Computed values

With DD-r²SCAN, we obtain for a nearest-neighbor La_{Zr}–V_{O} pair in ordered Hf0.5Zr0.5O2 (space group Pc, monoclinic) (1Hf+2Zr-coordinated O site (mean 2.11 Å), net spin polarization 0 μB in the -1 charge state and 1 μB in the -2 charge state) (remark: one charge is never the lowest (negative U); the host also self-traps holes; such values missed their lab check) a vertical PL energy, valence band hole captured by the defect at q = -2 of 4.74 eV.
Calculations on a nearest-neighbor N_{O}–V_{O} pair in corundum (Al2O3) (spin magnetic moments of 1 and 0 μB in charge states +2 and +1, respectively, metastable in charge state +2) with DD-r²SCAN (remark: such values missed their lab check) yield a vertical emission energy for radiative electron capture at charge state +2 of 5.64 eV, a vertical photoionization energy for electron emission from charge state +1 of 8.91 eV, a vertical PL energy, valence band hole captured by the defect at q = +1 of 1.24 eV and a vertical optical transition energy for hole ionization at q = +2 of 4.51 eV.
Calculations on a V_{La} center in rhombohedral AlLaO3 (space group R-3c, rhombohedral) (spin state with total moment 1 μB for defect charge -2 and 0 μB for defect charge -3) with DD-r²SCAN (remark: such values missed their lab check) yield a vertical emission energy for radiative electron capture at charge state -2 of 3.58 eV and a vertical optical transition energy for hole ionization at q = -2 of 2.66 eV.
With HSE06, we obtain for a Ni_{Si} center in sinoite (Si2N2O) (spin state with total moment 4 μB for defect charge 0 and 3 μB for defect charge -1) (remark: the spin is unsure; such energies were too low in their lab check) a vertical emission energy for radiative electron capture at charge state 0 of 4.70 eV, a vertical photoionization energy for electron emission from charge state -1 of 6.20 eV, a vertical PL energy, valence band hole captured by the defect at q = -1 of 0.40 eV and a vertical optical transition energy for hole ionization at q = 0 of 1.90 eV.
Calculations on a nearest-neighbor N_{O}–H_{i} pair in bixbyite In2O3 (spin magnetic moments of 1 and 0 μB in charge states +3 and +2, respectively, metastable in charge state +3) with r²SCAN (remark: it has rearranged away from the named sites; one charge is never the lowest (negative U); the pair isn't bound at some charges; one charge would lose its carrier to a band; such energies were too low in their lab check) yield a vertical emission energy for radiative electron capture at charge state +3 of 0.59 eV.
With HSE06, we obtain for an Ir_{Al} center in w-AlN (spin state with total moment 3 μB for defect charge -1 and 2 μB for defect charge -2) (remark: such energies were too low in their lab check) a vertical emission energy for radiative electron capture at charge state -1 of 0.40 eV, a vertical photoionization energy for electron emission from charge state -2 of 2.29 eV, a vertical PL energy, valence band hole captured by the defect at q = -2 of 3.31 eV and a vertical optical transition energy for hole ionization at q = -1 of 5.20 eV.
With HISS, we obtain for a C_{O} center in hexagonal La2O3 (space group P-3m1, trigonal) (spin magnetic moments of 1 and 2 μB in charge states +1 and 0, respectively, metastable in charge state 0) (remark: one charge is never the lowest (negative U); the host also self-traps holes; such values missed their lab check) a vertical PL energy, valence band hole captured by the defect at q = 0 of 3.77 eV.
Calculations on a nearest-neighbor Mg_{Ga}–V_{Ga} pair in β-Ga2O3 (space group C2/m, monoclinic) (first Ga site 4-coordinate by O, mean 1.84 Å, second Ga site 6-coordinate by O, mean 2.00 Å, spin-only moments 2 μB (charge -2) and 1 μB (charge -3), charge -2 in a higher-lying local minimum) with HISS (remark: the pair isn't bound at some charges; an unsure charge correction; the host also self-traps holes; its two charges lie on unlike sites; such values missed their lab check) yield a vertical PL energy, valence band hole captured by the defect at q = -3 of 0.98 eV and a vertical optical transition energy for hole ionization at q = -2 of 4.02 eV.
With DD-r²SCAN, we obtain for W on In's site next to a vacancy of Ga in InGaZnO4 (space group P2/m) (with its cations ordered, on the In site with 6 O neighbours at a mean 2.19 Å, net spin 2 μB at charge +2 and 1 μB at charge +1) (remark: such values missed their lab check) a vertical emission energy for radiative electron capture at charge state +2 of 1.38 eV, a vertical photoionization energy for electron emission from charge state +1 of 3.78 eV, a vertical PL energy, valence band hole captured by the defect at q = +1 of 0.30 eV and a vertical optical transition energy for hole ionization at q = +2 of 2.70 eV.
Calculations on Sn on Hf's site next to Ta on Hf's site in monoclinic HfO2 (space group P21/c) (net spin 0 μB at charge +1 and 1 μB at charge 0, in a metastable form at charge 0) with r²SCAN (remark: one charge is never the lowest (negative U); the host also self-traps holes; such energies were too low in their lab check) yield a vertical PL energy, valence band hole captured by the defect at q = 0 of 2.62 eV and a vertical optical transition energy for hole ionization at q = +1 of 4.47 eV.
Calculations on a Co_{Hf} center in HfSiO4 (space group I4_1/amd, tetragonal) (spin state with total moment 5 μB for defect charge 0 and 4 μB for defect charge -1) with DD-r²SCAN (remark: such values missed their lab check) yield a vertical emission energy for radiative electron capture at charge state 0 of 5.51 eV, a vertical photoionization energy for electron emission from charge state -1 of 8.06 eV, a vertical PL energy, valence band hole captured by the defect at q = -1 of 0.52 eV and a vertical optical transition energy for hole ionization at q = 0 of 3.07 eV.
Calculations on a N_{i} center in cubic diamond (C) (spin state with total moment 0 μB for defect charge +1 and 1 μB for defect charge 0) with HISS (remark: such values missed their lab check) yield a vertical emission energy for radiative electron capture at charge state +1 of 4.98 eV, a vertical photoionization energy for electron emission from charge state 0 of 5.21 eV, a vertical PL energy, valence band hole captured by the defect at q = 0 of 0.81 eV and a vertical optical transition energy for hole ionization at q = +1 of 1.04 eV.
With r²SCAN, we obtain for a Si_{Y} center in cubic Y2O3 (space group Ia-3, cubic) (Y site type: 6 × O at mean 2.28 Å, spin polarization 1 μB at q = 0 and 0 μB at q = -1, metastable minimum used for q = -1) (remark: one charge is never the lowest (negative U); a lower electronic state was found; one charge would lose its carrier to a band; the host also self-traps holes; such energies were too low in their lab check) a vertical PL energy, valence band hole captured by the defect at q = -1 of 4.05 eV.
With r²SCAN, we obtain for a nearest-neighbor B_{Si}–Ge_{Si} pair in alpha-quartz SiO2 (spin magnetic moments of 2 and 1 μB in charge states +1 and 0, respectively, metastable in charge state 0) (remark: one charge would lose its carrier to a band; such energies were too low in their lab check) a vertical emission energy for radiative electron capture at charge state +1 of 6.14 eV and a vertical optical transition energy for hole ionization at q = +1 of 0.46 eV.
With HSE06, we obtain for a pair made of gold at a substitutional site and the vanadium interstitial in diamond cubic Si (space group Fd-3m, cubic) (spin state with total moment 1 μB for defect charge +1 and 2 μB for defect charge 0) (remark: may be a broken-symmetry spin state; such energies were too low in their lab check) a vertical emission energy for radiative electron capture at charge state +1 of 0.79 eV, a vertical photoionization energy for electron emission from charge state 0 of 0.95 eV, a vertical PL energy, valence band hole captured by the defect at q = 0 of 0.19 eV and a vertical optical transition energy for hole ionization at q = +1 of 0.35 eV.
With DD-r²SCAN, we obtain for a nearest-neighbor In_{Ga}–V_{Ga} pair in α-GaN (spin state with total moment 1 μB for defect charge -2 and 0 μB for defect charge -3) (remark: such values missed their lab check) a vertical emission energy for radiative electron capture at charge state -2 of 0.50 eV, a vertical photoionization energy for electron emission from charge state -3 of 1.72 eV, a vertical PL energy, valence band hole captured by the defect at q = -3 of 1.97 eV and a vertical optical transition energy for hole ionization at q = -2 of 3.19 eV.